Task: estimate the r2SCAN ΔSCF on r2SCAN+rVV10 geometries result for a Sn atom (bonded to 4 N, and to 2 O of the surface) of intact adsorbed Sn(NMe2)4 on pristine (-111) facet of m-HfO2 (coverage = 0.76/nm2) (remark: its lab check passed, but had no case like this; its calibration, in a metal, may not carry over).
Answer: binding energy E_b of the tin 3d5/2 level with respect to the vacuum level of the surface without adsorbates (calibrated to one measured line) 491.09 eV